DFT results

At the PET-OMat-S (machine-learned potential) level, ZrCrN2 [P-3m1] (remark: not the ground state; without LO-TO splitting) shows a highest optical phonon frequency at Γ of 566 cm⁻¹.
According to GGA-PBE, Fe8Co7Ni [P4/mmm] (+1% biaxial strain in the (001) plane) has a density of states N(E) averaged over approximately E$_F$ ± 0.4 eV of 0.802 states/eV per atom, a spin polarization around the Fermi energy of -60.36 %, a largest on-site spin moment of 2.829 Bohr magnetons, an E(ε) − E(0) of 1.489 meV/atom and an average in-plane stress (tensile positive) of 2.195 GPa.
According to rev-vdW-DF2, Sn2Ga2Te5 [P-3m1] has a calculated band gap E$_g$ of 0.00 eV.
At the SevenNet-l3i5 (machine-learned potential) level, AuCu9Sn2 [P3m1] shows a formation energy from the elements of 0.22 eV per atom.
At the GGA-PBEsol level, WO3 [Pm-3m] (remark: doubtful) shows a hole conductivity effective mass (directional harmonic mean) of 1.671 m_e.
According to SevenNet-l3i5 (machine-learned potential), Ag$_2$Sb$_8$O$_{21}$ [C2/m] has a compression modulus of 168 GPa.
At the GGA-PBEsol level, InYO$_3$ [R32] shows a formation energy from the elements of -2.63 eV per atom.
According to LAK, PdBa$_4$O$_6$ [R-3c] (+2.4% biaxial strain in the (10-10) plane, other dimensions held) has a calculated smallest valence-to-conduction band gap at the same k-point of 1.634 eV.
At the GGA-PBE level, B2 AlIr (at 5 GPa) shows a density of states N(E) averaged over approximately E$_F$ ± 0.2 eV of 0.269 states/eV per atom and a Fermi velocity averaged over the Fermi surface of 4.527 10⁵ m/s.
At the GGA-PBEsol level, ordered Cu$_3$Sn$_{0.5}$Ge$_{0.5}$ [Pmm2] shows a lattice parameter a of 4.197 angstrom, a unit-cell parameter b of 5.433 angstrom, a cell parameter along the c axis of 4.576 angstrom, a mass density of 9.114 g cm⁻³ and a ⟨d$_{NN}$⟩ of 2.576 angstrom.
At the PET-OMat-S+D3(BJ) (machine-learned potential) level, InGaN2 [P3m1] shows a frequency of the lowest Γ-point optical mode (negative values denote imaginary frequencies) of 109.5 cm⁻¹.
At the r²SCAN level, GeSi5N8 [I-4] shows a mean atomic volume of 9.8 Å³ per atom.
At the DFT-LDA level, ScBN2 [P-62m] (remark: doubtful: it includes the strain energy of another functional's geometry) shows a formation energy from the elements of -1.10 eV per atom.
According to PBE+D3(BJ), Mo3NbS4Se4 [P3m1] has a mean atomic volume of 18.8 Å³ per atom.
At the HSE06@PBE level, HgCd$_2$S$_3$ [I-4m2] (-2% biaxial strain in the (001) plane) (remark: doubtful: the k-mesh, or the interpolation on it, may be too coarse) shows a calculated smallest valence-to-conduction band gap at the same k-point of 1.370 eV.
At the GGA-PBEsol level, ordered InP$_{0.5}$As$_{0.5}$ [I-42d] (+1.6% biaxial strain in the (100) plane) shows a cell parameter along the c axis of 12.15 angstrom, a mass density of 5.133 g cm⁻³, a ⟨d$_{NN}$⟩ of 2.584 angstrom, a minimum distance from P to its nearest neighbors of 2.564 angstrom, a largest P–ligand distance in the first coordination shell of 2.565 angstrom and a (100) out-of-plane strain of -1.785 %.